Simulation summary

| Formula | Method | Remark | Result |
|---|---|---|---|
| FeNi₃(100)/YB₄(001) interface | r2SCAN+rVV10 | - | work of separation W_sep 4.57 J m-2; shortest nearest-neighbour distance across the interface 1.96 Å; work function difference (FeNi₃ minus YB₄) 0.0803 eV |
| Ba₂MgWO₆(110)/BaSnO₃(110) interface, lattice match 2 | r2SCAN+rVV10 | - | work of separation W_sep 1.00 J m-2; shortest nearest-neighbour distance across the interface 2.18 Å; interface dipole (ID) -0.617 eV |
| R3m BaTiO3(11-20) on R-3c IrF3(10-14) | r2SCAN+rVV10 | - | work of separation W_sep 2.53 J m-2; shortest nearest-neighbour distance across the interface 1.95 Å; interface dipole (ID) -2.36 eV |
| Im-3m Na(110) on P63/mmc Re(10-10) | r2SCAN+rVV10 | - | work of separation W_sep 1.60 J m-2; shortest nearest-neighbour distance across the interface 3.05 Å; work function difference (Na minus Re) -1.92 eV |
| TaO₂(101)/Sb₂Te(0001) interface, lattice match 2 | r2SCAN+rVV10 | - | work of separation W_sep 0.811 J m-2; shortest nearest-neighbour distance across the interface 2.76 Å; work function difference (TaO₂ minus Sb₂Te) -1.00 eV |
| V₂AlC(0001)/ε-GaSe(0001) interface | r2SCAN+rVV10 | this method failed a lab check: work of separation | work of separation W_sep 1.40 J m-2 |
| Mo(100)/RbCaF₃(100) interface | r2SCAN+rVV10 | this method failed a lab check: work of separation | work of separation W_sep 1.24 J m-2 |
| R-3m SrZrN2(10-14) on Fd-3m Y2Ti2O7(110) | r2SCAN+rVV10 | - | work of separation W_sep 1.48 J m-2; shortest nearest-neighbour distance across the interface 1.82 Å; interface dipole (ID) -0.584 eV |